r2SCAN gives Ti₃TaNi₂ (P4/mmm, no. 123) a Ni NQCC (absolute value) of 6.29 MHz and a highest Ni NQR frequency of 3.14 MHz.
r2SCAN+rVV10 predicts that CsBiHgBr₆ (P312, no. 149) has an average QTAIM charge of Cs of 0.87 e, an average QTAIM charge of Bi of 1.54 e, an average QTAIM charge of Hg of 0.80 e and an average QTAIM charge of Br of -0.54 e.
r2SCAN+rVV10 gives C₂₈H₃₆N₂O₄S₂ (P1̄, no. 2) an electron effective mass at 5° from the b axis of 1.3 m_0 and an effective mass of electrons at an angle of 6° to the normal of the (100) plane of 5.0 m_0.
r2SCAN+rVV10 gives C₁₃H₁₁FO₄ (P1̄, no. 2) an effective mass of holes at 22° to the a-axis of 24 m_0.
r2SCAN gives ordered Hf₀.₅Zr₁.₅Rh (P4mm, no. 99) an ε1 at 633 nm of 2.0 and an imaginary part of the dielectric function at 633 nm of 29.
HSE06 predicts that Ca₂SbAt (R3̄m, no. 166) has a calculated smallest valence-to-conduction band separation at the same k-point of 1.76 eV, a calculated band gap with SOC of 1.51 eV and a calculated minimum direct band gap with spin-orbit coupling of 1.51 eV.
r2SCAN gives MgZr₂Ni₉ (P4/mmm, no. 123) an ωp of 2.93 eV, a vF,rms of 3.31 ×10⁵ m/s, a ρλ of 24.1 ×10⁻¹⁶ Ω m², a minimum plasma energy ħω_p of 2.42 eV, a ħω_p (max) of 3.16 eV and an electrical resistivity times electron mean free path (ρ·λ) for transport along the best axis of 20.6 ×10⁻¹⁶ Ω m².
r2SCAN gives Zr₆NiZn₂ (P6̄2m, no. 189) an unscreened Drude plasma frequency ħω_p of 3.26 eV, a minimum unscreened plasma energy over polarizations of 2.15 eV, a lowest volume plasmon energy Ep of 15.92 eV, an αs (opaque sample) of 40 %, a VLT (10 nm film) of 19 % and an energy width ΔE of the hyperbolic window of 0.00 eV.